Computed values

Compound; System; Theory; Remark; Result
bare TiO2 anatase (101) surface; "Si atom (in Cl3Si; bonded to 3 Cl, and to O of the surface) of reacted SiCl4 (split into Cl3Si (on O and Ti) and Cl (on Ti)), θ = 0.86 nm⁻²"; r2SCAN ΔSCF on r2SCAN+rVV10 geometries; "its lab check passed, but had no case like this; other products may be lower"; EB(Si 2p3/2) (adsorbate-free surface E_vac = 0, calibrated to one experimental line) 108.84 eV
clean Si(100)-p(2×2) with buckled dimers; "surface Si atom (bonded to 3 Si, and to N of the adsorbate; 0.3 Å below the adsorbate-free surface's top heavy atom; one of 2 alike) beside the adsorbed product of the step Ti(NMe2)4 → Ti(NMe2)3* + NMe2*, θ = 0.85 nm⁻²"; r2SCAN ΔSCF on r2SCAN+rVV10 geometries; "its lab check passed, but had no case like this; the product may have lower forms"; "EB(Si 2p3/2) (adsorbate-free surface E_vac = 0, calibrated to one experimental line) 104.75 eV; ΔBE(Si 2p3/2) vs. the substrate peak 0.50 eV; Si 2p3/2 CLS in the initial-state approximation, relative to the substrate peak 0.28 eV; Si 2p3/2 core-level shift from the substrate line (final-state part only) 0.22 eV"
bare β-Si3N4(0001); "surface Si atom (bonded to 3 N, and to C of the adsorbate; 0.2 Å below the adsorbate-free surface's top heavy atom; one of 3 alike) beside reacted SiMe4 (split into C4H9Si (on Si) and 3 × H (on N)), coverage 0.67 per nm²"; HSE06 ΔSCF on r2SCAN+rVV10 geometries; "its lab check passed, but had no case like this; the surface is metastable, as it has a lower form; other products may be lower"; "EB(Si 2p3/2) (adsorbate-free surface E_vac = 0, calibrated to one experimental line) 107.08 eV; ΔBE(Si 2p3/2) vs. the substrate peak 0.27 eV"
bare NiSi(010), in the setting Pnma, whose b is the shortest axis; "surface Si atom (bonded to 4 Ni and Si, and to Zr of the adsorbate; 0.2 Å above the adsorbate-free surface's top heavy atom) beside intact adsorbed Zr(NEtMe)4, coverage 0.44 per nm²"; RPBE ΔSCF on r2SCAN+rVV10 geometries; "its lab check passed, but had no case like this; the thin slab distorts; the surface is metastable, as it has a lower form; partly dissociated, with a bond stretched by over 18%"; "Si 2p3/2 core-level binding energy (CLBE, Fermi-level reference, aligned to one measured peak) 98.80 eV; ΔBE(Si 2p3/2) vs. the substrate peak -0.88 eV"